Calculations on Zn replacing Si near the interface of an amorphous SiO₂ layer on amorphous InGaZnO₄ (2.3 Å deep in the a-SiO₂ layer measured from interface 1, bonded to 4 O) with HISS (remark: one site in one model; shallow levels aren't counted; includes a wider rearrangement of the stack) yield a stable charge with the Fermi level at the VBM of amorphous InGaZnO4 of 2 e and a stable charge with the Fermi level at the CBM of amorphous InGaZnO4 of -2 e.
With r²SCAN, we obtain for an Ge atom dissolved interstitially in amorphous AlN (average of the lowest-energy sites of the cells) (remark: not checked against measurements; a learned potential made the glass; a charge between them is left out, as it didn't stay on the guest) a transition level above valence band (+4/+2) of 0.01 eV.
With ωB97X-D3(BJ), we obtain for gaseous Fe(cod)⁻ (quartet, anion of: (1,5-cyclooctadiene)iron) (remark: a ground state's spin is unsure; more diffuse functions might bind the anion more) a shortest Fe-C distance (center to ligand) of 2.067 Å and a longest Fe-C distance (center to ligand) of 2.079 Å.
With RPBE on rescaled rev-vdW-DF2 geometries, we obtain for substitutional Ir at the Ti site 4.0 Å below the Al-terminated Al₃Ti(110) surface (remark: the same calculation in rev-vdW-DF2 missed its lab check on pure metals) a substitution energy (Ir taken from solid Ir, Ti returned to solid Ti) of -0.31 eV.
Calculations on the band of the Ge-H stretch of GeH bonded to three Si (one mode per cell) at the reacting site before the step O-H* + MoO2Cl2 → O-MoO2Cl* + HCl on Si₀.₅Ge₀.₅(100) decorated with OH on each dimer's Si atom and H on its Ge atom, zigzag along the row (A_cell = 1.2 nm²) with r2SCAN+rVV10 (remark: not checked against measurements; one random arrangement of the alloy) yield an infrared intensity (per cell, field normal to the surface) of 42 km/mol.
With r2SCAN+rVV10, we obtain for pyridine adsorbed on hydroxylated tetragonal SrTiO3(001), SrO-ended, with 3.3 OH that bridge two Sr and 3.3 lattice OH per nm² (coverage 0.83 × 10¹⁴ cm⁻², molecular state) (remark: not checked against measurements; the real surface's reconstruction is left out; the surface is metastable, as it has a lower form) an adsorption energy (negative if bound) of -0.82 eV.
Calculations on an O atom (bonded to 2 Ga; to 3 Ga without the defect; 3.84 Å from the defect) at interstitial H (charge -1; as a hydroxyl; nearest metals Ga at 2.4 Å, Ga at 2.4 Å, Ga at 2.9 Å, Ga at 3.3 Å and Ga at 3.4 Å) in amorphous Ga₂O₃ with r²SCAN (remark: such values missed their lab check; a learned potential made the glass; metals trap two of the electrons; includes a lasting rearrangement of the glass) yield a quadrupole coupling C_Q of ¹⁷O of 5.16 MHz and a field-gradient asymmetry η of 0.60.
Calculations on a nitrogen atom occupying an oxygen lattice site in polar orthorhombic hafnium dioxide in Pca2₁, no. 29 (O site, CN = 4 (Hf), d_avg = 2.18 Å, M = 0 μB (q = +7), 1 μB (q = +6)) with HISS (remark: it has rearranged away from the named sites; a lower electronic state was found; one charge is never the lowest (negative U); an unsure charge correction; the carrier changes its orbital on the way; one vibration describes it poorly; a lower structure may be missing; from an extrapolated curve; such barriers missed their lab check, and real ones can be far lower) yield a classical capture barrier from the configuration-coordinate curves (electron capture at charge +7) of 0.00 eV.
With transition-state theory on RPBE with r2SCAN+rVV10's prefactor, we obtain for one Hf adatom at the A step of Re(0001), the step with a square microfacet (remark: the same calculation in r2SCAN+rVV10 missed its lab check on barriers; the prefactor is assumed, and may be tenfold off) a rate per path of descending the step by exchange (25 °C) of 0.059 s⁻¹, a rate per path of descending the step by exchange (100 °C) of 29 s⁻¹, a rate per path of descending the step by exchange (250 °C) of 34000 s⁻¹ and a rate per path of descending the step by exchange (400 °C) of 1.7e+06 s⁻¹.
Calculations on a surface Mo atom (bonded to 10 Mo, and to Ni and C of the adsorbate; 0.1 Å above the adsorbate-free surface's top heavy atom) beside reacted NiCp2 (split into C10H9Ni (on Mo) and H (on Mo)) on clean Mo(110) surface (adsorbed at a surface density of 0.89 × 10¹⁴ per cm²) with PBEsol ΔSCF on r2SCAN+rVV10 geometries (remark: its lab check passed, but had no case like this; other products may be lower) yield a core-level Mo 3d5/2 binding energy (from the Fermi level, calibrated to one measured line) of 227.84 eV and a core-level Mo 3d5/2 binding-energy shift (relative to the substrate's own line) of -0.06 eV.
With optB88-vdW on rev-vdW-DF2 geometries, we obtain for an ordered monolayer of the thiol C18H38S (R-SH → RS* + H*, R = octadecyl, H* on a surface anion) on bare hexagonal La2O3(0001) (3.74 molecules per nm², 2 per cell) (remark: not checked against measurements; includes a rearrangement of the surface) a reaction energy per molecule (from the uncoated surface and the gas, negative if favourable) of -3.38 eV.
With RPBE + harmonic transition-state theory on rescaled r2SCAN geometries and vibrations, we obtain for interstitial iodine diffusion in OsAl in Pm3̄m, no. 221 (ground state I on an Al site with the Al atom pushed out, 1 bar each of HI and H₂, dilute limit, no compound formation) (remark: not checked against measurements; the lowest interstitial has a host atom off its site, which may take a high barrier to reach; the small cell strains the interstitial, raising its energy; the small cell strains the saddle, raising its energy; one saddle of the network is mostly a move of host atoms, with an assumed prefactor; reaching this path from the most stable site may cost more) a log10 of the permeability in atoms/(m s) (100 °C) of -134.6, a log10 of the permeability in atoms/(m s) (400 °C) of -67.3 and a log10 of the permeability in atoms/(m s) (800 °C) of -36.0.